Simulation summary

| Formula | Space group | Case | Method | Result |
|---|---|---|---|---|
| NbO5Sb | Cc | - | PBE | cell parameter a 13.08 Å; lattice parameter b 4.882 Å; c-axis lattice parameter 5.509 Å; D_calc 5.710 g/cm3; mean nearest-neighbour (NN) spacing 1.924 Å; lattice parameter β (conventional cell) 103.0 ° |
| CsF7V2 | C2/c | - | r²SCAN | net spin moment 0.40 μ_B/atom |
| Hf2N5TaV2 | R3m | at 4 GPa | PBEsol | DOS within ~0.2 eV of EF 0.608 states/eV per atom |
| CSiTa2 | R-3m | - | PET-MAD-S 1.6 (machine-learned potential) | lowest zone-center optical phonon frequency (negative if imaginary) 125.2 cm⁻¹ |